Ti2La2O7 [Cmc21, no. 36] | r²SCAN | average QTAIM charge of La 2.20 e | average QTAIM charge of Ti 2.30 e | average QTAIM charge of O -1.29 e